Calculated properties

[HSE06] diamond cubic silicon in No. 227, substitutional Fe, charge 0, spin 2, about Cs symmetry, nucleus: Fe with 4 Si at 2.39 to 2.44 Å, part of the defect and with the most spin (remark: transition-metal guests' couplings missed their lab check; the orbital term is left out, and may be large): ⁵⁷Fe hyperfine coupling constant A1 (principal values A1, A2, A3 in order of increasing magnitude) = -4.55 MHz, principal value of A(⁵⁷Fe) with the middle absolute value = -5.30 MHz, largest-magnitude principal value of the ⁵⁷Fe hyperfine tensor = -8.44 MHz, ⁵⁷Fe Fermi contact hyperfine term due to core spin polarization = -27.5 MHz
[HSE06] β-silicon nitride, Fe interstitial, charge +2, spin 2, about Ci symmetry, nucleus: Fe with 6 N at 2.38 Å, part of the defect and with the most spin (remark: transition-metal guests' couplings missed their lab check; the orbital term is left out, and may be large): ⁵⁷Fe hyperfine coupling constant A1 (principal values A1, A2, A3 in order of increasing magnitude) = -4.60 MHz, principal value of A(⁵⁷Fe) with the middle absolute value = -21.5 MHz, largest-magnitude principal value of the ⁵⁷Fe hyperfine tensor = -22.4 MHz, ⁵⁷Fe Fermi contact hyperfine term due to core spin polarization = -31.2 MHz
[HSE06] monoclinic hafnium oxide, Fe-for-Hf substitution, charge -2, spin 2, about C1 symmetry, nucleus: Fe with 6 O at 2.09 to 2.32 Å, part of the defect and with the most spin (remark: transition-metal guests' couplings missed their lab check; the orbital term is left out, and may be large): ⁵⁷Fe hyperfine coupling constant A1 (principal values A1, A2, A3 in order of increasing magnitude) = -10.7 MHz, principal value of A(⁵⁷Fe) with the middle absolute value = -26.7 MHz, largest-magnitude principal value of the ⁵⁷Fe hyperfine tensor = -29.4 MHz, ⁵⁷Fe Fermi contact hyperfine term due to core spin polarization = -31.7 MHz
[HSE06] wurtzite gallium nitride, complex of a H interstitial and a Fe-for-Ga substitution, charge +1, spin 5/2, about C3v symmetry, nucleus: Fe with 4 N at 1.91 to 2.21 Å, 1 H at 2.04 Å and 3 Ga at 2.65 Å, part of the defect and with the most spin (remark: transition-metal guests' couplings missed their lab check; the orbital term is left out, and may be large): ⁵⁷Fe hyperfine coupling constant A1 (principal values A1, A2, A3 in order of increasing magnitude) = -6.97 MHz, principal value of A(⁵⁷Fe) with the middle absolute value = -6.97 MHz, largest-magnitude principal value of the ⁵⁷Fe hyperfine tensor = -7.93 MHz, ⁵⁷Fe Fermi contact hyperfine term due to core spin polarization = -26.3 MHz
[HSE06] monoclinic zirconia, Fe-for-Zr substitution, charge +2, spin 3, about C1 symmetry, nucleus: Fe with 6 O at 1.80 to 2.21 Å, part of the defect and with the most spin (remark: transition-metal guests' couplings missed their lab check; the orbital term is left out, and may be large): ⁵⁷Fe hyperfine coupling constant A1 (principal values A1, A2, A3 in order of increasing magnitude) = -4.14 MHz, principal value of A(⁵⁷Fe) with the middle absolute value = -10.6 MHz, largest-magnitude principal value of the ⁵⁷Fe hyperfine tensor = -11.1 MHz, ⁵⁷Fe Fermi contact hyperfine term due to core spin polarization = -20.7 MHz
[HSE06] monoclinic gallium oxide, complex of a H interstitial and a Fe-for-Ga substitution, charge +1, spin 5/2, on the Ga site with 6 O at a mean 2.00 Å, about Cs symmetry, nucleus: Fe with 6 O at 1.92 to 2.16 Å, part of the defect and with the most spin (remark: transition-metal guests' couplings missed their lab check; the orbital term is left out, and may be large): ⁵⁷Fe hyperfine coupling constant A1 (principal values A1, A2, A3 in order of increasing magnitude) = -19.9 MHz, principal value of A(⁵⁷Fe) with the middle absolute value = -20.0 MHz, largest-magnitude principal value of the ⁵⁷Fe hyperfine tensor = -20.4 MHz, ⁵⁷Fe Fermi contact hyperfine term due to core spin polarization = -29.8 MHz